First-principles data

Q: What does HSE06 give for the (0 1 0) Cu$_4$ZnAl surface (C2/m) (7.0 Å film) (remark: doubtful)?
A: The electronic density of states near the Fermi level (within about 0.2 eV) is 0.291 states/eV per atom.

Q: What does HSE06 give for Mg4In3Ga2 (C2/m)?
A: The electronic density of states near the Fermi level (within about 0.2 eV) is 0.363 states/eV per atom.